Zr2Be17 in R-3m | DFT (r2SCAN) | volume per atom 9.4 A^3/atom
CuSbTe in Pbcn | DFT (r2SCAN) | net magnetic moment μ 0.00 μ_B/atom
Ba$_{4}$Si$_{3}$O$_{10}$ in Cmce | r2SCANh | calculated band-gap energy 5.53 eV
Sr2CeMnO6 in P21/c | r2SCAN+U | density 5.76 g/cm³ | decomposition energy ΔE$_{d}$ (compound minus competing phases) 47 meV atom⁻¹